Simulation summary

We ran GGA-PBEsol on orthorhombic In2Ag3Au in Amm2, no. 38 (remark: without LO-TO splitting) and found that its top optical phonon is 150 cm-1.

When monoclinic TiHf3O8 in C2/m, no. 12 (biaxial ε∥ = -1.6%, (001) plane) is calculated with r²SCAN, the lattice constant a is 9.374 Å, the lattice constant b is 6.218 Å, the lattice constant c is 4.879 Å, the density is 8.307 g/cm³, the mean distance to the nearest neighbour is 2.005 Å and the shortest distance from O to its first shell of neighbours is 1.963 Å.

We ran vdW-DF-C09 on Ru2AuAl3 in Cmmm and found that its energy of formation is -0.60 eV/atom.

When PdAl2 in Fm-3m (+3.6% biaxial strain in the (001) plane, other dimensions held) is calculated with LAK, the density of states within about 0.2 eV of the Fermi level is 0.389 states/eV per atom, the mean Fermi velocity is 10.75 10⁵ m/s, the energy relative to the unstrained cell is 31.03 meV/atom and the mean in-plane stress, positive in tension is 7.143 GPa.

We ran HSE on AgCuZnAl in F-43m and found that its lowest optical phonon at the zone centre (negative if imaginary) is 112.0 cm⁻¹.

We ran HISS on L21 AlCu2Mn and found that its lowest optical phonon at the zone centre (negative if imaginary) is 128.5 cm⁻¹.

We ran HSE on orthorhombic GaCuLa in Imm2, no. 44 and found that its calculated band gap is 0.00 eV.

We ran PBEsol+DMFT on cubic GaTi3N in Pm-3m, no. 221 and found that its largest lasting moment of a d shell in the paramagnet is 0.220 μB, its largest instantaneous moment of a d shell is 1.605 μB and its mass enhancement of the quasiparticles is 1.285.

We ran r²SCAN on orthorhombic GaTiSi in Cmcm, no. 63 (biaxial ε∥ = -1.2%, (001) plane) and found that its volume is 14.7 Å³/atom.

We ran HSE on Cd3S2Se in Immm (at 1.5 GPa) and found that its lowest optical phonon at the zone centre (negative if imaginary) is 61.23 cm⁻¹.

We ran PET-OMat-S (machine-learned potential) on CaZnVO4 in Imma (remark: doubtful: the cell and its end members may not have kept one structure) and found that its energy of mixing from Ca2VO4 and Zn2VO4 in the Fd-3m structure is 11.84 meV/atom.

When monoclinic AlScTe3 in P21/m, no. 11 is calculated with PET-OMAD-S+D3(BJ) (machine-learned potential) (remark: without LO-TO splitting), the top optical phonon is 389 cm-1.

When hexagonal ScCsS2 in P63/mmc, no. 194 (-4.5% [1-100] uniaxial strain) is calculated with DFT-LDA (remark: without LO-TO splitting), the top optical phonon is 386 cm-1.

We ran GGA-PBEsol on monoclinic Ga4AlP2BiSb2 in Cm, no. 8 and found that its energy of formation is -0.17 eV/atom.

When hexagonal CuMo in P63/mmc, no. 194 is calculated with TM, the density of states within about 0.2 eV of the Fermi level is 1.168 states/eV per atom and the mean Fermi velocity is 2.628 10⁵ m/s.

We ran r²SCAN on LaInS2 in P63/mmc and found that its energy of formation is -1.64 eV/atom.